DFT results

crystal; case; method; remark; result
single-silanol-terminated (101) surface of α-cristobalite SiO2 with a hydroxyl density of 4.9 nm⁻²; "etch step (*O)3GeF + HF(g) + H2O(g) → (*O)2GeF2 + *OH + H2O(g) (HF breaking the Ge-O back bond, with H2O as the proton's relay; Ge in place of the reacting Si atom), periodic slab with a lateral area of 1.63 nm²"; r2SCAN+rVV10; the saddle covers only a later part of the step; "ZPE correction to the activation energy from the adsorbed state 0.04 eV; zero-point vibrational energy (ZPVE) contribution to the transition state energy relative to isolated reactants 0.23 eV"
stepped Cl-covered Si(001)-(2×1) with SB steps of the rebonded type; "reaction GeH4(g) + Cl* → GeH3* + HCl(g) (exchange with a surface group; the two bonds swap partners) at a surface Si atom that is rebonded to a step, 4.73 nm² slab cell"; r2SCAN+rVV10; -; "zero-point energy correction to the activation energy from the adsorbed state -0.08 eV; zero-point vibrational energy (ZPVE) correction to the TS energy, relative to the separated reactants -0.04 eV; ΔE_ZPE of adsorption, prior to reaction 0.04 eV; ΔE_ZPE of the overall reaction, from separated reactants to separated products -0.02 eV"